Calculated properties

At the r2SCAN meta-GGA level, an O atom (bonded to 2 Ga and 1 Zn; to 1 In, 1 Ga and 1 Zn without the defect; 2.47 Å from the defect) at an O vacancy holding one H (charge -1; as H on metal; the missing O was bonded to 1 In, 1 Ga and 1 Zn; nearest metals Zn at 1.6 Å, In at 2.0 Å, Ga at 2.5 Å, Zn at 3.1 Å and Zn at 3.5 Å) in a-InGaZnO$_4$ (cooling rate 270 K/ps) (remark: such values missed their lab check; a learned potential made the glass; it may ionize in a larger cell; metals trap two of the electrons, and in HSE06 such forms are almost never as stable as charge +1; includes a lasting rearrangement of the glass) shows a NQCC C_Q for ¹⁷O of 5.18 MHz and a quadrupolar asymmetry parameter η$_Q$ of 0.45.